Computed values

bare anatase TiO2(101), Si atom (in SiH2; bonded to 2 H, and to 2 O of the surface) of the adsorbed product of the step SiH3* → SiH2* + H* (earlier: SiH3(NiPr2) dissociates at its bond to NiPr2), coverage 0.86 per nm² by HSE06 ΔSCF on r2SCAN+rVV10 geometries (remark: its lab check passed, but had no case like this; the product may have lower forms) -> binding energy E$_b$ of the silicon 2p3/2 level with respect to the vacuum level of the surface without adsorbates (calibrated to one measured line) 107.11 eV
bare NiSi(010), in the setting Pnma, whose b is the shortest axis, surface Si atom (bonded to 4 Ni and Si, and to C of the adsorbate; level with the adsorbate-free surface's top heavy atom; one of 2 alike) beside intact adsorbed pyrrole, coverage 0.89 per nm² by PBEsol ΔSCF on r2SCAN+rVV10 geometries (remark: its lab check passed, but had no case like this; the thin slab distorts; the surface is metastable, as it has a lower form) -> Si 2p3/2 BE (vs. E$_F$, one-point calibration to experiment) 99.46 eV, Si 2p3/2 BE shift from the substrate signal -0.30 eV
α-cristobalite SiO$_2$(101) with OSiMe3 and OH coverages of 2.4 and 2.4 nm⁻², surface Si atom (bonded to O and 2 C, and to F of the adsorbate; 1.4 Å below the adsorbate-free surface's top heavy atom) beside reacted SF4 (split into CH3F3S (with CH3 from the slab, with no bond to the surface) and F (on Si)), surface coverage 0.61 nm⁻² by PBEsol ΔSCF on r2SCAN+rVV10 geometries (remark: its lab check passed, but had no case like this; one of several forms of this termination; other products may be lower) -> binding energy E$_b$ of the silicon 2p3/2 level with respect to the vacuum level of the surface without adsorbates (calibrated to one measured line) 106.67 eV, Si 2p3/2 BE shift from the substrate signal -0.92 eV
fully H-covered Si(111) (one terminal H per top Si), surface Si atom (bonded to H and 3 Si; 0.9 Å below the adsorbate-free surface's top heavy atom) beside reacted SOCl2 (split into ClOS (on Si) and Cl (on Si)), surface coverage 0.87 nm⁻² by r2SCAN ΔSCF on r2SCAN+rVV10 geometries (remark: its lab check passed, but had no case like this; other products may be lower) -> binding energy E$_b$ of the silicon 2p3/2 level with respect to the vacuum level of the surface without adsorbates (calibrated to one measured line) 104.08 eV, Si 2p3/2 BE shift from the substrate signal 0.09 eV, initial-state contribution to the Si 2p3/2 core-level shift relative to the substrate peak -0.10 eV, relaxation contribution to the Si 2p3/2 chemical shift with respect to the substrate peak 0.19 eV
bare monoclinic-phase HfO$_2$ (-111) substrate, Si atom (bonded to 3 H and Si, and to O of the surface) of intact adsorbed Si2H6, surface coverage 0.76 nm⁻² by r2SCAN ΔSCF on r2SCAN+rVV10 geometries (remark: its lab check passed, but had no case like this; at best metastable, as a reacted form is lower) -> binding energy E$_b$ of the silicon 2p3/2 level with respect to the vacuum level of the surface without adsorbates (calibrated to one measured line) 105.81 eV
Cl-terminated Si$_{0.5}$Ge$_{0.5}$(100)-(2×1) (one Cl per dimer atom), Si atom (in H8NSi3; bonded to 2 H and N, and to Cl of the surface) of reacted trisilylamine (split into ClH8NSi3 (with Cl from the slab, with no bond to the surface) and H (on Ge)), surface coverage 0.82 nm⁻² by r2SCAN ΔSCF on r2SCAN+rVV10 geometries (remark: its lab check passed, but had no case like this; one random arrangement of the alloy; other products may be lower) -> binding energy E$_b$ of the silicon 2p3/2 level with respect to the vacuum level of the surface without adsorbates (calibrated to one measured line) 107.18 eV, Si 2p3/2 BE shift from the substrate signal 1.87 eV, initial-state contribution to the Si 2p3/2 core-level shift relative to the substrate peak -0.39 eV, relaxation contribution to the Si 2p3/2 chemical shift with respect to the substrate peak 2.26 eV
bare Ru(0001), Si atom (bonded to 2 H and 2 N) of intact adsorbed SiH2(NEt2)2, coverage 0.63 per nm² by r2SCAN ΔSCF on r2SCAN+rVV10 geometries (remark: its lab check passed, but had no case like this; at best metastable, as a reacted form is lower; a charge-transfer final state, so the main line may lie higher) -> Si 2p3/2 BE (vs. E$_F$, one-point calibration to experiment) 101.14 eV
bare Ir(111) slab, Si atom (in a molecule with no bond to the surface; bonded to 3 H and N) of intact adsorbed SiH3(NiPr2), surface coverage 0.98 nm⁻² by r2SCAN ΔSCF on r2SCAN+rVV10 geometries (remark: its lab check passed, but had no case like this; at best metastable, as a reacted form is lower; the hole is probably overscreened in this small cell) -> Si 2p3/2 BE (vs. E$_F$, one-point calibration to experiment) 100.54 eV
TiSi$_2$(001) (Strukturbericht C54, clean surface), surface Si atom (bonded to 2 Si and 4 Ti, and to Si of the adsorbate; 0.1 Å below the adsorbate-free surface's top heavy atom; one of 2 alike) beside reacted SiBr4 (split into Br2Si (on Si and Ti) and 2 × Br (on Ti)), surface coverage 0.64 nm⁻² by r2SCAN ΔSCF on r2SCAN+rVV10 geometries (remark: its lab check passed, but had no case like this; the thin slab distorts; the surface is metastable, as it has a lower form; other products may be lower) -> Si 2p3/2 BE (vs. E$_F$, one-point calibration to experiment) 99.08 eV, Si 2p3/2 BE shift from the substrate signal 0.11 eV, initial-state contribution to the Si 2p3/2 core-level shift relative to the substrate peak 0.12 eV, relaxation contribution to the Si 2p3/2 chemical shift with respect to the substrate peak -0.01 eV
bare InP(110), Si atom (bonded to 2 N and 2 C) of intact adsorbed SiMe2(NMe2)2, coverage 0.68 per nm² by r2SCAN ΔSCF on r2SCAN+rVV10 geometries (remark: its lab check passed, but had no case like this) -> binding energy E$_b$ of the silicon 2p3/2 level with respect to the vacuum level of the surface without adsorbates (calibrated to one measured line) 106.26 eV
bare CoSi2(111), ending in a Si-Co-Si trilayer, surface Si atom (bonded to 3 Co and 3 Si, and to Si of the adsorbate; level with the adsorbate-free surface's top heavy atom) beside intact adsorbed SiI4, coverage 0.91 per nm² by PBEsol ΔSCF on r2SCAN+rVV10 geometries (remark: its lab check passed, but had no case like this; at best metastable, as a reacted form is lower) -> Si 2p3/2 BE (vs. E$_F$, one-point calibration to experiment) 99.30 eV, Si 2p3/2 BE shift from the substrate signal -0.28 eV
(2×1)-reconstructed bare diamond(100) surface with unbuckled dimers, Si atom (in Cl3Si; bonded to 3 Cl, and to C of the surface) of reacted SiCl4 (split into Cl3Si (on C) and Cl (on C)), surface coverage 0.99 nm⁻² by r2SCAN ΔSCF on r2SCAN+rVV10 geometries (remark: its lab check passed, but had no case like this; other products may be lower) -> binding energy E$_b$ of the silicon 2p3/2 level with respect to the vacuum level of the surface without adsorbates (calibrated to one measured line) 108.39 eV
bare Mo(110), Si atom (bonded to 2 H and 2 N, and to 4 Mo of the surface) of intact adsorbed SiH2(NEt2)2, coverage 0.65 per nm² by PBEsol ΔSCF on r2SCAN+rVV10 geometries (remark: its lab check passed, but had no case like this; at best metastable, as a reacted form is lower) -> Si 2p3/2 BE (vs. E$_F$, one-point calibration to experiment) 100.67 eV
hydroxylated m-ZrO$_2$(-111) at a bridging OH coverage of 4.5 nm⁻², Si atom (bonded to 2 Cl and Si, and to 2 O of the surface) of intact adsorbed Si2Cl6, surface coverage 0.75 nm⁻² by HSE06 ΔSCF on r2SCAN+rVV10 geometries (remark: its lab check passed, but had no case like this; partly dissociated, with a bond stretched by over 18%; a bond of the surface opens) -> binding energy E$_b$ of the silicon 2p3/2 level with respect to the vacuum level of the surface without adsorbates (calibrated to one measured line) 107.12 eV
amorphous Al$_2$O$_3$ surface with OH at an areal density of 7.2 nm⁻², Si atom (in Cl5Si2; bonded to 2 Cl and Si, and to O of the surface) of the adsorbed product of the step O-H* + Si2Cl6 → O-Si(SiCl3)Cl2* + HCl (SiCl3 = trichlorosilyl), surface coverage 0.90 nm⁻² by r2SCAN ΔSCF on r2SCAN+rVV10 geometries (remark: its lab check passed, but had no case like this; one small patch, and a learned potential made the glass; the surface is metastable, as it has a lower form; the product may have lower forms) -> binding energy E$_b$ of the silicon 2p3/2 level with respect to the vacuum level of the surface without adsorbates (calibrated to one measured line) 107.35 eV
hydroxyl-terminated wurtzite ZnO(0001) with bridging OH at a surface density of 5.6 nm⁻², Si atom (bonded to 2 N and 2 C, and to O of the surface) of intact adsorbed SiMe2(NMe2)2, surface coverage 0.92 nm⁻² by PBEsol ΔSCF on r2SCAN+rVV10 geometries (remark: its lab check passed, but had no case like this; the slab has an unscreened polarization field; the slab's own field lowers the top's lines by roughly 0.2 eV against the substrate's; a bond of the surface opens) -> binding energy E$_b$ of the silicon 2p3/2 level with respect to the vacuum level of the surface without adsorbates (calibrated to one measured line) 104.49 eV
β-Si$_3$N$_4$ (0001) surface without adsorbates, surface Si atom (bonded to 3 N and H; 0.4 Å below the adsorbate-free surface's top heavy atom) beside intact adsorbed SiH3(NiPr2), surface coverage 0.67 nm⁻² by r2SCAN ΔSCF on r2SCAN+rVV10 geometries (remark: its lab check passed, but had no case like this; the surface is metastable, as it has a lower form; at best metastable, as a reacted form is lower) -> binding energy E$_b$ of the silicon 2p3/2 level with respect to the vacuum level of the surface without adsorbates (calibrated to one measured line) 106.97 eV, Si 2p3/2 BE shift from the substrate signal 0.16 eV, initial-state contribution to the Si 2p3/2 core-level shift relative to the substrate peak 0.34 eV, relaxation contribution to the Si 2p3/2 chemical shift with respect to the substrate peak -0.18 eV
Ge(111), with one H on each top Ge atom, Si atom (in C3H9Si; bonded to 3 C, and to Ge of the surface) of the adsorbed product of the step Ge-H* + SiMe3(NMe2) → Ge-SiMe3* + HNMe2, coverage 0.80 per nm² by HSE06 ΔSCF on r2SCAN+rVV10 geometries (remark: its lab check passed, but had no case like this; the product may have lower forms) -> binding energy E$_b$ of the silicon 2p3/2 level with respect to the vacuum level of the surface without adsorbates (calibrated to one measured line) 104.56 eV
bare Pt(111), Si atom (in ClH2Si; bonded to 2 H and Cl, and to Pt of the surface) of the adsorbed product of the step SiH2Cl2 → SiH2Cl* + Cl*, coverage 0.94 per nm² by RPBE ΔSCF on r2SCAN+rVV10 geometries (remark: its lab check passed, but had no case like this; the program warned about the relaxation's electronic state; the product may have lower forms) -> Si 2p3/2 BE (vs. E$_F$, one-point calibration to experiment) 100.17 eV
hydroxylated (0001) surface of hexagonal La$_2$O$_3$ with 10.0 OH groups per nm², Si atom (in Cl2HSi; bonded to H and 2 Cl, and to O of the surface) of reacted SiHCl3 (split into Cl2HSi (on O) and Cl (on La)), surface coverage 0.83 nm⁻² by HSE06 ΔSCF on r2SCAN+rVV10 geometries (remark: its lab check passed, but had no case like this; one of several forms of this termination; the surface is metastable, as it has a lower form; other products may be lower; a little less sure, as it converged slowly) -> binding energy E$_b$ of the silicon 2p3/2 level with respect to the vacuum level of the surface without adsorbates (calibrated to one measured line) 106.48 eV
pristine Cu$_2$O(111), Si atom (in C3H7Cl2Si; bonded to C and 2 Cl, and to O of the surface) of reacted Si(nPr)Cl3 (split into C3H7Cl2Si (on Cu and O) and Cl (on Cu)), surface coverage 0.81 nm⁻² by HSE06 ΔSCF on r2SCAN+rVV10 geometries (remark: its lab check passed, but had no case like this; another termination may be more stable; the surface is metastable, as it has a lower form; includes a rearrangement of the slab; other products may be lower; less sure, as electrons probably drifted into a level that the hole pulls down) -> binding energy E$_b$ of the silicon 2p3/2 level with respect to the vacuum level of the surface without adsorbates (calibrated to one measured line) 108.01 eV
distorted cubic TaN(100) without adsorbates, Si atom (bonded to 3 H and Si) of intact adsorbed Si2H6, surface coverage 0.65 nm⁻² by r2SCAN ΔSCF on r2SCAN+rVV10 geometries (remark: its lab check passed, but had no case like this; the thin slab distorts; the surface is metastable, as it has a lower form; the slab is probably too thin, so it may be 0.4 eV off; at best metastable, as a reacted form is lower) -> Si 2p3/2 BE (vs. E$_F$, one-point calibration to experiment) 100.70 eV
hydroxylated MgO(111), with 13.1 bridging OH per nm², Si atom (bonded to 2 H and 2 Cl, and to O of the surface) of intact adsorbed SiH2Cl2, coverage 1.09 per nm² by PBEsol ΔSCF on r2SCAN+rVV10 geometries (remark: its lab check passed, but had no case like this; at best metastable, as a reacted form is lower; a bond of the surface opens) -> binding energy E$_b$ of the silicon 2p3/2 level with respect to the vacuum level of the surface without adsorbates (calibrated to one measured line) 104.79 eV